crystal, case, method, remark, result
one Rh atom filling a monovacancy 2.3 Å beneath the Pd(111) surface, -, r2SCAN+rVV10 on rescaled rev-vdW-DF2 geometries, the same calculation in rev-vdW-DF2 missed its lab check on pure metals, Rh-for-Pd substitution energy vs. solid rhodium and palladium 0.30 eV; segregation energy relative to the equivalent site 4.5 Å below the surface (negative if this site is favored) 0.01 eV
Au-for-W substitution in amorphous WSi2, average over sites, RPBE on r2SCAN geometries, not checked against measurements; a learned potential made the glass, substitution energy relative to bulk Au and bulk W 1.30 eV
Pd_N in the outermost plane of the TiN(100) surface, optimized geometry has Pd off its nominal site, r2SCAN+rVV10 on rescaled rev-vdW-DF2 geometries, the same calculation in rev-vdW-DF2 missed its lab check on pure metals, "substitution energy of Pd for N, Pd from solid Pd, N returned to gaseous NH3 minus 3/2 H2 1.97 eV; segregation energy relative to the equivalent site 4.3 Å below the surface (negative if this site is favored) -4.56 eV"
"Pd_Mo in MoSi2(10-11) (hexagonal, Si termination, site depth 1.2 Å)", -, r2SCAN+rVV10 on rescaled rev-vdW-DF2 geometries, the same calculation in rev-vdW-DF2 missed its lab check on pure metals, Pd-for-Mo substitution energy vs. solid palladium and molybdenum 0.61 eV; segregation energy relative to the equivalent site 4.6 Å below the surface (negative if this site is favored) -0.93 eV
Li-for-Mo substitution in amorphous MoN, average over sites, PBEsol on r2SCAN geometries, not checked against measurements; a learned potential made the glass, substitution energy relative to bulk Li and bulk Mo -0.06 eV
Pd substituting for one Ni atom at a depth of 2.1 Å in Al/Ni-terminated NiAl(110), -, RPBE on rescaled rev-vdW-DF2 geometries, the same calculation in rev-vdW-DF2 missed its lab check on pure metals, "Pd-for-Ni substitutional energy E_subst (reference states: pure solid Pd, pure ferromagnetic solid Ni) -0.26 eV; segregation energy relative to the equivalent site 4.2 Å below the surface (negative if this site is favored) -0.06 eV"
Zr in place of one Ru atom 4.2 Å below the Al/Ru-terminated RuAl(110) surface, -, r2SCAN+rVV10 on rescaled rev-vdW-DF2 geometries, the same calculation in rev-vdW-DF2 missed its lab check on pure metals; the slab may have a lower magnetic state, Zr-for-Ru substitution energy vs. solid zirconium and ruthenium 0.33 eV
Pd in place of one Ti atom 1.3 Å below the Si-terminated C49-TiSi2(021) surface, "axes a < c < b, Pd relaxes off the site", BEEF-vdW on rescaled rev-vdW-DF2 geometries, the same calculation in rev-vdW-DF2 missed its lab check on pure metals; the real surface would probably be partly covered by its own adatoms, Pd-for-Ti substitution energy vs. solid palladium and titanium 1.45 eV; segregation energy relative to the equivalent site 4.5 Å below the surface (negative if this site is favored) -1.09 eV
one S atom filling a monovacancy 4.5 Å beneath the Ti(0001) surface, -, BEEF-vdW on rescaled rev-vdW-DF2 geometries, "the same calculation in rev-vdW-DF2 missed its lab check on pure metals; magnetic, but relaxed without spin", "S-for-Ti substitutional energy with μ(S) = E(H2S, gas) − E(H2, gas) and μ(Ti) = E(solid Ti) per atom -1.06 eV"
Zr-doped Ru(10-10) (one substitutional Zr in the topmost layer), -, r2SCAN+rVV10 on rescaled rev-vdW-DF2 geometries, the same calculation in rev-vdW-DF2 missed its lab check on pure metals, Zr-for-Ru substitution energy vs. solid zirconium and ruthenium -1.99 eV; segregation energy relative to the equivalent site 4.6 Å below the surface (negative if this site is favored) -1.56 eV
Sc in place of one Rh atom 3.7 Å below the Rh(100) surface, -, r2SCAN+rVV10 on rescaled rev-vdW-DF2 geometries, the same calculation in rev-vdW-DF2 missed its lab check on pure metals, Sc-for-Rh substitution energy vs. solid scandium and rhodium -1.98 eV
Pd on W's site in amorphous W4N, mean over sites, r2SCAN, not checked against measurements; a learned potential made the glass, substitution energy relative to bulk Pd and bulk W 0.30 eV
Mg on W's site in amorphous W39Si23N38, mean over sites, PBEsol on r2SCAN geometries, not checked against measurements; a learned potential made the glass, substitution energy relative to bulk Mg and bulk W -0.31 eV
one Ni atom filling a monovacancy 5.2 Å beneath the Mo(111) surface, -, r2SCAN+rVV10 on rescaled rev-vdW-DF2 geometries, the same calculation in rev-vdW-DF2 missed its lab check on pure metals, "substitutional incorporation energy of Ni from its ferromagnetic elemental solid, with the displaced Mo placed in solid Mo 1.20 eV"
Pt substituting for one Ti atom at a depth of 3.8 Å in Si/Ti-terminated Ti5Si3(0001), -, BEEF-vdW on rescaled rev-vdW-DF2 geometries, the same calculation in rev-vdW-DF2 missed its lab check on pure metals, Pt-for-Ti substitution energy vs. solid platinum and titanium 0.18 eV
Re on Mo's site in amorphous MoN, mean over sites, PBEsol on r2SCAN geometries, not checked against measurements; a learned potential made the glass, substitution energy relative to bulk Re and bulk Mo 1.03 eV